Ti4TaC5 (R-3m) by LAK -> calculated energy band gap 0.00 eV